First-principles data

formula & space group & theory & result \\
\hline
Cu$_{2}$AgTaS$_{2}$Te$_{2}$ & P2 & PBE & mean Cu–neighbor distance (6 nearest neighbors) 2.629 Å; mean Ag–neighbor distance (6 nearest neighbors) 2.843 Å \\
CaZn$_{2}$Cu$_{3}$ & Cmmm & PBEsol & mean Cu–neighbor distance (6 nearest neighbors) 2.511 Å \\